Calculated properties

MACE-MPA-0 (machine-learned potential) run on stishovite (SiO2) in P42/mnm finished: energy relative to the C2221 structure = 205.0 meV/atom